Computed values

Task: estimate the optB86b-vdW result for As2TeSeS (space group P2_1/c).
Answer: volumetric mass density 4.92 g/cm^3 and formation energy with respect to competing phases 27 meV atom⁻¹

Task: estimate the r2SCAN result for K3NaAg4(NO3)4F4 (space group Pm).
Answer: volumetric mass density 3.69 g/cm^3, formation energy with respect to competing phases 43 meV atom⁻¹ and E$_{coh}$ per atom 3.60 eV atom⁻¹